Within LDA, Br substituting for Te (site 2 of 7) in Pd3HfTe7Se (P3m1, trigonal) (1 in 21) is found to have a density of states within about 0.4 eV of the Fermi level of 0.437 states/eV per atom.
VTi2C3 (I4/mmm, tetragonal) was studied in GFN1-xTB (tight binding), where its shear modulus (Hill average) equals 126.1 GPa, its Young's modulus (Hill average) equals 325.8 GPa, its elastic constant C11 equals 427.8 GPa, its elastic constant C12 equals 193.8 GPa, its elastic constant C13 equals 162.9 GPa and its elastic constant C33 equals 454.0 GPa.
N substituting for S (site 2 of 3) in a sheet of HfPt2S3Se3 (1 in 9) was studied in PET-OMat-S (machine-learned potential), where its substitution energy equals 2.98 eV.
Within vdW-DF-cx, the (11-20) surface of ZnHg2MgTe4 (R3m, rhombohedral) (6.8 Å film) is found to have an electron affinity of 3.65 eV.
Within PBEsol, the (100) surface of CaMgSb2 (Pmmn) (4.4 Å film) is found to have an ionization potential of 4.38 eV.
Within optB88-vdW, Pb substituting for Sn (4-fold site) in Sn3GaRh4La2 (C222, orthorhombic) (1 in 9) (remark: doubtful: it includes the strain energy of another functional's geometry) is found to have a substitution energy of 0.83 eV.
Within PBEsol, a neutral Pt-site vacancy (next to 4 Fe, 4 Ni and 4 Pt) in Ni2Pt3CoFe2 (Pmmm, orthorhombic) (32-atom cell) is found to have a density of states within about 0.4 eV of the Fermi level of 0.834 states/eV per atom, a spin polarisation near the Fermi level of -37.39 %, a net spin moment of the cell of 40.55 μB and a largest spin moment on one atom of 3.069 μB.
Within vdW-DF-cx, HgAu4Hf (C2/m, monoclinic) is found to have a density of states within about 0.4 eV of the Fermi level of 0.332 states/eV per atom.